Simulation summary

Cu2SiTe3 (Imm2); HSE06; formation enthalpy: -0.19 eV per atom
ScAgSr2O4 (No. 14); G0W0@r2SCAN (with r2SCAN's spin-orbit coupling added); calculated lowest direct energy gap at the G0W0 level including spin–orbit interaction: 3.65 eV; calculated minimum direct gap minus fundamental gap from G0W0 with spin-orbit coupling: 0.29 eV